| Formula | Space group | Functional | Result |
|---|---|---|---|
| orthorhombic P1 Pd1 Sc1 | Pnma | r2SCAN meta-GGA | Sc-site V$_{zz}$ 0.83 ×10²¹ V/m²; asymmetry parameter of the electric field gradient at Sc 0.77; size of the Sc NMR quadrupolar coupling C$_Q$ 4.42 MHz; position of the highest-frequency peak in the scandium NQR spectrum 0.888 MHz; P-site V$_{zz}$ 3.99 ×10²¹ V/m²; asymmetry parameter of the electric field gradient at P 0.26 |
| hexagonal Co1 Hf3 Pd2 Zn3 | P$\bar{6}$2m | r2SCAN meta-GGA | Zn-site V$_{zz}$ 1.18 ×10²¹ V/m²; asymmetry parameter of the electric field gradient at Zn 0.49; size of the Zn NMR quadrupolar coupling C$_Q$ 3.48 MHz; position of the highest-frequency peak in the zinc NQR spectrum 1.00 MHz |
| triclinic K1 O1 Rb1 S1 Se1 Si1 | P$\bar{1}$ | r²SCAN+rVV10 | Rb-site V$_{zz}$ -5.05 ×10²¹ V/m²; asymmetry parameter of the electric field gradient at Rb 0.85; size of the Rb NMR quadrupolar coupling C$_Q$ 16.3 MHz; position of the highest-frequency peak in the rubidium NQR spectrum 9.07 MHz; K-site V$_{zz}$ 1.65 ×10²¹ V/m²; asymmetry parameter of the electric field gradient at K 0.84 |
| orthorhombic Ag2 Ni1 Sc6 | Amm2 | r2SCAN meta-GGA | Ni-site V$_{zz}$ 7.22 ×10²¹ V/m²; asymmetry parameter of the electric field gradient at Ni 0.02; size of the Ni NMR quadrupolar coupling C$_Q$ 28.3 MHz; position of the highest-frequency peak in the nickel NQR spectrum 14.1 MHz; Ag-site V$_{zz}$ -11.1 ×10²¹ V/m²; asymmetry parameter of the electric field gradient at Ag 0.19 |
| double perovskite Ba$_2$ScSbO$_6$ | - | r2SCAN meta-GGA | Ba-site V$_{zz}$ 0.00 ×10²¹ V/m²; Sc-site V$_{zz}$ 0.00 ×10²¹ V/m²; Sb-site V$_{zz}$ 0.00 ×10²¹ V/m²; O-site V$_{zz}$ 8.00 ×10²¹ V/m²; asymmetry parameter of the electric field gradient at O 0.00; size of the O NMR quadrupolar coupling C$_Q$ 4.95 MHz |
| hexagonal Fe1 La3 O6 S3 W1 | P6$_3$/m | r2SCAN meta-GGA | W-site V$_{zz}$ -48.3 ×10²¹ V/m²; asymmetry parameter of the electric field gradient at W 0.00; O-site V$_{zz}$ 3.73 ×10²¹ V/m²; asymmetry parameter of the electric field gradient at O 0.87; size of the O NMR quadrupolar coupling C$_Q$ 2.31 MHz; position of the highest-frequency peak in the oxygen NQR spectrum 0.624 MHz |
| RbNaHfF6 | P-31c | r2SCAN meta-GGA | Rb-site V$_{zz}$ -1.33 ×10²¹ V/m²; asymmetry parameter of the electric field gradient at Rb 0.00; size of the Rb NMR quadrupolar coupling C$_Q$ 4.28 MHz; position of the highest-frequency peak in the rubidium NQR spectrum 2.14 MHz; Na-site V$_{zz}$ 0.42 ×10²¹ V/m²; asymmetry parameter of the electric field gradient at Na 0.00 |
| tetragonal Mg1 Sc2 Sn2 | P4/mbm | r2SCAN meta-GGA | Sc-site V$_{zz}$ 1.44 ×10²¹ V/m²; asymmetry parameter of the electric field gradient at Sc 0.32; size of the Sc NMR quadrupolar coupling C$_Q$ 7.64 MHz; position of the highest-frequency peak in the scandium NQR spectrum 1.62 MHz; Mg-site V$_{zz}$ 0.06 ×10²¹ V/m²; asymmetry parameter of the electric field gradient at Mg 0.00 |
| orthorhombic Ca2 Ge1 In2 Sr1 | Cmcm | r2SCAN meta-GGA | Sr-site V$_{zz}$ 1.35 ×10²¹ V/m²; asymmetry parameter of the electric field gradient at Sr 0.76; size of the Sr NMR quadrupolar coupling C$_Q$ 9.94 MHz; position of the highest-frequency peak in the strontium NQR spectrum 1.58 MHz; Ca-site V$_{zz}$ 0.70 ×10²¹ V/m²; asymmetry parameter of the electric field gradient at Ca 0.29 |
| tetragonal Au2 In2 Mg5 Pd1 | P4/mbm | r2SCAN meta-GGA | Pd-site V$_{zz}$ -7.48 ×10²¹ V/m²; asymmetry parameter of the electric field gradient at Pd 0.00; size of the Pd NMR quadrupolar coupling C$_Q$ 119 MHz; position of the highest-frequency peak in the palladium NQR spectrum 35.8 MHz; In-site V$_{zz}$ 5.67 ×10²¹ V/m²; asymmetry parameter of the electric field gradient at In 0.70 |
| orthorhombic Al2 P2 Rb2 S9 | Pmn2$_1$ | r²SCAN+rVV10 | Al-site V$_{zz}$ -1.68 ×10²¹ V/m²; asymmetry parameter of the electric field gradient at Al 0.87; size of the Al NMR quadrupolar coupling C$_Q$ 5.95 MHz; position of the highest-frequency peak in the aluminum NQR spectrum 1.61 MHz |
| monoclinic Cd2 O4 Rb2 Sr1 | C2/m | r2SCAN meta-GGA | Rb-site V$_{zz}$ 7.31 ×10²¹ V/m²; asymmetry parameter of the electric field gradient at Rb 0.90; size of the Rb NMR quadrupolar coupling C$_Q$ 23.6 MHz; position of the highest-frequency peak in the rubidium NQR spectrum 13.3 MHz; Sr-site V$_{zz}$ 6.26 ×10²¹ V/m²; asymmetry parameter of the electric field gradient at Sr 0.29 |
| orthorhombic LaCoO$_3$ (lanthanum cobalt oxide) | Pnma | r²SCAN+U | La-site V$_{zz}$ -8.47 ×10²¹ V/m²; asymmetry parameter of the electric field gradient at La 0.40; size of the La NMR quadrupolar coupling C$_Q$ 42.2 MHz; position of the highest-frequency peak in the lanthanum NQR spectrum 8.89 MHz; Co-site V$_{zz}$ 11.2 ×10²¹ V/m²; asymmetry parameter of the electric field gradient at Co 0.49 |
| orthorhombic Rb$_2$WS$_4$ (rubidium tetrathiotungstate) | Pnma | r²SCAN+rVV10 | W-site V$_{zz}$ 2.80 ×10²¹ V/m²; asymmetry parameter of the electric field gradient at W 0.50 |
| C2H12B2N2 | P21/c | r²SCAN+rVV10 | C-site V$_{zz}$ 4.22 ×10²¹ V/m²; asymmetry parameter of the electric field gradient at C 0.59; B-site V$_{zz}$ 1.38 ×10²¹ V/m²; asymmetry parameter of the electric field gradient at B 0.25; size of the B NMR quadrupolar coupling C$_Q$ 1.35 MHz; position of the highest-frequency peak in the boron NQR spectrum 0.684 MHz |
| LiLaW2O8 | P-1 | r2SCAN meta-GGA | Li-site V$_{zz}$ -0.22 ×10²¹ V/m²; asymmetry parameter of the electric field gradient at Li 0.76; size of the Li NMR quadrupolar coupling C$_Q$ 0.212 MHz; position of the highest-frequency peak in the lithium NQR spectrum 0.116 MHz; La-site V$_{zz}$ 7.16 ×10²¹ V/m²; asymmetry parameter of the electric field gradient at La 0.55 |
| RbHgFe2Cl8 | C2/m | r²SCAN+U+rVV10 | Rb-site V$_{zz}$ -3.16 ×10²¹ V/m²; asymmetry parameter of the electric field gradient at Rb 0.05; size of the Rb NMR quadrupolar coupling C$_Q$ 10.2 MHz; position of the highest-frequency peak in the rubidium NQR spectrum 5.10 MHz; Fe-site V$_{zz}$ 2.15 ×10²¹ V/m²; asymmetry parameter of the electric field gradient at Fe 0.81 |
| tetragonal F8 K1 Pa1 Rb2 | I$\bar{4}$m2 | r2SCAN meta-GGA | K-site V$_{zz}$ -0.68 ×10²¹ V/m²; asymmetry parameter of the electric field gradient at K 0.00; size of the K NMR quadrupolar coupling C$_Q$ 0.989 MHz; position of the highest-frequency peak in the potassium NQR spectrum 0.495 MHz; Pa-site V$_{zz}$ -0.54 ×10²¹ V/m²; asymmetry parameter of the electric field gradient at Pa 0.00 |
| Fe4OF7 | Cc | r²SCAN+U | O-site V$_{zz}$ -3.73 ×10²¹ V/m²; asymmetry parameter of the electric field gradient at O 0.16; size of the O NMR quadrupolar coupling C$_Q$ 2.31 MHz; position of the highest-frequency peak in the oxygen NQR spectrum 0.689 MHz |
| rhombohedral Al1 Co2 Fe2 | R$\bar{3}$m | r2SCAN meta-GGA | Fe-site V$_{zz}$ 1.72 ×10²¹ V/m²; asymmetry parameter of the electric field gradient at Fe 0.00; Co-site V$_{zz}$ 0.69 ×10²¹ V/m²; asymmetry parameter of the electric field gradient at Co 0.00; size of the Co NMR quadrupolar coupling C$_Q$ 7.04 MHz; position of the highest-frequency peak in the cobalt NQR spectrum 1.51 MHz |
| monoclinic Bi1 P6 Y5 | C2/m | r2SCAN meta-GGA | Bi-site V$_{zz}$ 1.83 ×10²¹ V/m²; asymmetry parameter of the electric field gradient at Bi 0.42; size of the Bi NMR quadrupolar coupling C$_Q$ 18.7 MHz; position of the highest-frequency peak in the bismuth NQR spectrum 3.07 MHz |
| SrPdPtGe2 | I-4m2 | r2SCAN meta-GGA | Sr-site V$_{zz}$ -2.62 ×10²¹ V/m²; asymmetry parameter of the electric field gradient at Sr 0.00; size of the Sr NMR quadrupolar coupling C$_Q$ 19.3 MHz; position of the highest-frequency peak in the strontium NQR spectrum 3.21 MHz; Pd-site V$_{zz}$ 3.26 ×10²¹ V/m²; asymmetry parameter of the electric field gradient at Pd 0.00 |
| monoclinic Na3 Pa2 Te6 Tl1 | C2/m | r²SCAN+rVV10 | Tl-site V$_{zz}$ 7.28 ×10²¹ V/m²; asymmetry parameter of the electric field gradient at Tl 0.29 |
| tetragonal Mg2 Pd9 Te1 | P4/mmm | r2SCAN meta-GGA | Mg-site V$_{zz}$ 0.13 ×10²¹ V/m²; asymmetry parameter of the electric field gradient at Mg 0.00; size of the Mg NMR quadrupolar coupling C$_Q$ 0.639 MHz; position of the highest-frequency peak in the magnesium NQR spectrum 0.192 MHz; Te-site V$_{zz}$ 7.56 ×10²¹ V/m²; asymmetry parameter of the electric field gradient at Te 0.00 |
| Th4Si2AsSe | I4/mmm | r²SCAN+rVV10 | Se-site V$_{zz}$ -0.77 ×10²¹ V/m²; asymmetry parameter of the electric field gradient at Se 0.00 |
| orthorhombic Pb1 S3 U1 | Pnma | r²SCAN+rVV10 | Pb-site V$_{zz}$ 14.2 ×10²¹ V/m²; asymmetry parameter of the electric field gradient at Pb 0.49 |
| orthorhombic La1 Rh5 Sn2 | Immm | r2SCAN meta-GGA | La-site V$_{zz}$ 6.42 ×10²¹ V/m²; asymmetry parameter of the electric field gradient at La 0.73; size of the La NMR quadrupolar coupling C$_Q$ 32.0 MHz; position of the highest-frequency peak in the lanthanum NQR spectrum 6.46 MHz; Sn-site V$_{zz}$ 10.2 ×10²¹ V/m²; asymmetry parameter of the electric field gradient at Sn 0.17 |
| tetragonal Co1 Mn1 O6 Sr2 | I4/mmm | r²SCAN+U | Sr-site V$_{zz}$ -1.06 ×10²¹ V/m²; asymmetry parameter of the electric field gradient at Sr 0.00; size of the Sr NMR quadrupolar coupling C$_Q$ 7.81 MHz; position of the highest-frequency peak in the strontium NQR spectrum 1.30 MHz; Co-site V$_{zz}$ 14.9 ×10²¹ V/m²; asymmetry parameter of the electric field gradient at Co 0.00 |
| Tl4SeCl2 | I-42d | r²SCAN+rVV10 | Tl-site V$_{zz}$ -14.0 ×10²¹ V/m²; asymmetry parameter of the electric field gradient at Tl 0.24; Se-site V$_{zz}$ -3.22 ×10²¹ V/m²; asymmetry parameter of the electric field gradient at Se 0.00; Cl-site V$_{zz}$ 1.20 ×10²¹ V/m²; asymmetry parameter of the electric field gradient at Cl 0.67 |
| orthorhombic Ag1 Au2 In3 Sr1 Y2 | Amm2 | r2SCAN meta-GGA | Sr-site V$_{zz}$ -3.07 ×10²¹ V/m²; asymmetry parameter of the electric field gradient at Sr 0.27; size of the Sr NMR quadrupolar coupling C$_Q$ 22.6 MHz; position of the highest-frequency peak in the strontium NQR spectrum 3.75 MHz; Y-site V$_{zz}$ 3.07 ×10²¹ V/m²; asymmetry parameter of the electric field gradient at Y 0.34 |
| rhombohedral Mn1 O6 Pd1 Sr2 | R$\bar{3}$ | r²SCAN+U | Sr-site V$_{zz}$ 3.03 ×10²¹ V/m²; asymmetry parameter of the electric field gradient at Sr 0.00; size of the Sr NMR quadrupolar coupling C$_Q$ 22.3 MHz; position of the highest-frequency peak in the strontium NQR spectrum 3.72 MHz; Mn-site V$_{zz}$ -0.168 ×10²¹ V/m²; asymmetry parameter of the electric field gradient at Mn 0.00 |
| FrNiGaF6 | Imma | r²SCAN+U | Ga-site V$_{zz}$ 4.57 ×10²¹ V/m²; asymmetry parameter of the electric field gradient at Ga 0.01; size of the Ga NMR quadrupolar coupling C$_Q$ 18.9 MHz; position of the highest-frequency peak in the gallium NQR spectrum 9.45 MHz |